Task: estimate the LC-ωPBE-D3(BJ)/SMD//B3LYP-D4 with no outer waters result for the aqueous conversion of [Cu(C2H4NO2)(H2O)3]⁺ (square pyramidal, doublet, ligand bound by 1 O on N and 1 carbonyl O, protonated at amide N) to [Cu(C2H4NO2)(H2O)2]⁺ (square planar, doublet, ligand bound by 1 O on N and 1 carbonyl O, protonated at amide N) (balanced by liquid water; ligand, in any protonation state: acetohydroxamate) (remark: not checked against measurements).
Answer: standard Gibbs energy change (ΔG°, 25 °C) 3.4 kJ/mol

Task: estimate the r²SCAN + one-dimensional multiphonon theory with HSE06 coupling result for interstitial O (O_i) in β-trisilicon tetranitride (net spin 1 μB at charge +1 and 0 μB at charge 0, in a metastable form at charge 0) (remark: from an extrapolated curve; such values missed their lab check badly, and real capture can be far faster).
Answer: hole-capture cross section of the 0 charge state at 300 K, direct multiphonon process 7e-16 cm²